Calculated properties

Compound & System & Theory & Remark & Result \\
\hline
amorphous SiO2 with one OH group to six Si (modelled as Si36O75H6) & reaction Si-O + NH3 → Si-NH2 + H-O of one molecule with one Si-O bond, at one 1.62 Å bond picked for a low product, with the attacked Si bonded to 4 O, and the leaving O to 2 Si at an angle of 152° to the bond & r2SCAN on r2SCAN+rVV10 geometries & the same calculation in r2SCAN+rVV10 missed its lab check on reaction energies; the glass is a bond-switching model & reaction energy (from the free gas and the empty glass, negative if favourable) -0.17 eV \\
the reaction Al(CH3CH(CH2)CH3)Cl2* → Al(CH3CH(CH2)CH3)Cl* + Cl* on Al/Ni-terminated NiAl(110) & - & optB88-vdW//rev-vdW-DF2 & this method puts whole depositions too far uphill & reaction energy (each species adsorbed separately) 0.44 eV \\
β-Si3N4(0001) with 6.0 NH2 and 6.0 NH per nm² & etch step (*N)2SiF2 + CH2F2(g) → (*N)SiF3 + *N(CH2F) (CH2F2 breaking the Si-N back bond; once the site has reacted with 1 HF; the site also has a dative bond to *NH2), 1.50 nm² cell & rev-vdW-DF2//r2SCAN+rVV10 & not checked against measurements; other bonds change too & reaction energy (from the separated reactants to the product, at the best site found) -0.27 eV \\
CH2CCC* dissociation into CH2C* and C2* on Ru(10-15) & - & optB88-vdW//rev-vdW-DF2 & not checked against measurements & reaction energy (each species adsorbed separately) -0.74 eV \\
amorphous SiO2 (densified) & reaction Si-O + HF → Si-F + H-O of one molecule with one Si-O bond, scission of one 1.64 Å bond chosen for its low-energy product, with 4 O around the attacked silicon and 2 Si subtending 123° at the leaving oxygen & PBE0-D3(BJ) on r2SCAN+rVV10 geometries & the same calculation in r2SCAN+rVV10 missed its lab check on reaction energies; the glass is a bond-switching model & reaction energy (from the free gas and the empty glass, negative if favourable) -1.13 eV \\
reaction Ti(CH3)* + H* → Ti* + CH4* on Si-terminated TiSi(210) (axes b < c < a) & - & optB88-vdW//rev-vdW-DF2 & this method puts whole depositions too far uphill & reaction energy (each species adsorbed separately) 0.26 eV \\
CH2CC* dissociation into CH2* and C2* on Cu(111) & - & optB88-vdW//rev-vdW-DF2 & not checked against measurements & reaction energy (each species adsorbed separately) 1.45 eV \\
H-covered Ge(111) with one adatom bound to each topmost Ge & etch step (*Ge)GeH3 + H(g) → *Ge• + GeH4(g) (H• breaking the last Ge-Ge back bond; once the site has reacted with 2 H2), 1.25 nm² slab model & r2SCAN+rVV10 & not checked against measurements; may include the relief of strain in an etched pit & reaction energy (from the separated reactants to the separated products) -1.72 eV; reaction energy (from the separated reactants to the adsorbed products, before desorption) -1.97 eV; desorption energy of the gaseous product 0.25 eV \\
dissociation of adsorbed CH2NCCH into adsorbed CH2NCC and H on the Ni/Si-terminated NiSi(111) surface & - & optB88-vdW//rev-vdW-DF2 & not checked against measurements & reaction energy (each species adsorbed separately) 0.39 eV \\
elementary step Ir(acac)(CO)2* → Ir(CO)2* + acac* over Ir(211) & acac: acetylacetonate & RPBE//rev-vdW-DF2 & this method puts whole depositions too far uphill & reaction energy (each species adsorbed separately) -1.01 eV \\
reaction Cu(C2H5)* + H* → Cu* + C2H6* on Al-terminated θ-CuAl2(001) & - & optB88-vdW//rev-vdW-DF2 & this method puts whole depositions too far uphill; the surface itself rearranges & reaction energy (each species adsorbed separately) -0.40 eV \\
amorphous HfO2 with 6.7 OH per nm² & reaction [CH3S]* + Hf(NMe2)4 → NMe2* + [CH3S]Hf(NMe2)3 (Hf(NMe2)4 = tetrakis(dimethylamido)hafnium) at a full inhibitor layer of methanethiol (bound by MeSH + OH* → CH3S* + H2O; 3.3 per nm²), 1.19 nm² cell & r2SCAN+rVV10 & not checked against measurements; one patch of a glass that a learned potential made; the separated products may be too high & reaction energy (from the separated reactants to the separated products) -0.11 eV \\
TaNCl2* dissociation into TaCl2* and N* on the N-terminated ε-TaN(10-11) surface & - & r2SCAN+rVV10//rev-vdW-DF2 & this method puts whole depositions too far uphill & reaction energy (each species adsorbed separately) 1.22 eV \\
SiI2OCH(CH2N(CH3)2)(CH3)* → SiIOCH(CH2N(CH3)2)(CH3)* + I* on the Si-terminated NiSi2(111) surface & - & r2SCAN+rVV10//rev-vdW-DF2 & not checked against measurements & reaction energy (each species adsorbed separately) 0.03 eV \\
CH2C(O)CHC(CH2)O* → CH2C(O)CHC(CH)O* + H* on Mo(321) & - & r2SCAN+rVV10//rev-vdW-DF2 & not checked against measurements & reaction energy (each species adsorbed separately) -0.85 eV \\
SiBr_ads → Br_ads + Si_ads step on the Si-terminated NbSi2(10-12) surface & - & RPBE//rev-vdW-DF2 & not checked against measurements & reaction energy (each species adsorbed separately) -0.07 eV \\
the reaction EtCpH* → (EtCp)* + H* on Si-terminated CoSi2(111) & EtCpH: 1-ethylcyclopentadiene & rev-vdW-DF2 & not checked against measurements & reaction energy (each species adsorbed separately) 0.03 eV \\
(CH3)2NNH2* dissociation into N(CH3)2* and NH2* on W(110) & - & rev-vdW-DF2 & not checked against measurements & reaction energy (each species adsorbed separately) -2.38 eV \\
reaction Pt(CH3)2(Cp)* → Pt(CH3)2* + (Cp)* on Si-terminated PtSi(011) (axes b < a < c) & - & optB88-vdW//rev-vdW-DF2 & this method puts whole depositions too far uphill; a pose with a barely broken bond is lower & reaction energy (each species adsorbed separately) -0.49 eV \\
hydrogenated amorphous silicon carbonitride (SiCN:H) with 39% H (modelled as Si36N22C28H54) & reaction Si-N + H2 → Si-H + H-N of one molecule with one Si-N bond, at one 1.75 Å bond picked for a low transition state, with the attacked Si bonded to 2 N and 2 C, and the leaving N to 1 H and 2 Si at angles of 108° and 115° to the bond & rev-vdW-DF2 on r2SCAN+rVV10 geometries & the same calculation in r2SCAN+rVV10 missed its lab check on reaction energies; the glass is a bond-switching model; the attacked bond doesn't fully break & reaction energy (from the free gas and the empty glass, negative if favourable) 0.90 eV \\
a-Al2O3 with an OH site density of 7.2 sites/nm² & reaction phenol → OPh* + H* (by O-H scission), slab cell with a surface area of 1.11 nm² & HSE06-D3(BJ)//r2SCAN+rVV10 & not checked against measurements; one patch of a glass that a learned potential made; the slab has a lower form & reaction energy (from the separated reactants to the adsorbed products) -1.18 eV \\
the reaction Rh(C2H4)2(Cp)* → Rh(C2H4)(Cp)* + C2H4* on Al/Rh-terminated RhAl(110) & - & r2SCAN+rVV10//rev-vdW-DF2 & this method puts whole depositions too far uphill & reaction energy (each species adsorbed separately) -1.73 eV \\
surface reaction CH3CO* → CH2CO* + H* on the Si-terminated IrSi(011) surface (axes b < a < c) & - & r2SCAN+rVV10//rev-vdW-DF2 & not checked against measurements & reaction energy (each species adsorbed separately) 0.12 eV \\
reaction of adsorbed BCl with adsorbed H to form adsorbed HCl and adsorbed B on nickel (111) & - & RPBE//rev-vdW-DF2 & not checked against measurements & reaction energy (each species adsorbed separately) 2.24 eV \\